First-principles data

DFT (r2SCAN) run on trigonal magnesium telluromolybdate (P312, No. 149) finished: hole mass (harmonic mean over directions) = 1.312 m_e
optB88-vdW run on trigonal TiNbNi2Zn2 (P-3m1, No. 164), -1% uniaxial strain parallel to [1-100] finished: density of states within about 0.2 eV of the Fermi level = 0.459 states/eV per atom
DFT-PBEsol run on Rb4HCl3 (Cmmm) finished: elastic Debye temperature = 176.2 K
PET-OMat-S (machine-learned potential) run on KLiZnSe2 (I-4m2) finished: shear modulus (Hill average) = 11.65 GPa, Young's modulus (Hill average) = 30.64 GPa, elastic constant C11 = 65.97 GPa, elastic constant C12 = 9.19 GPa, elastic constant C13 = 12.93 GPa, elastic constant C33 = 47.36 GPa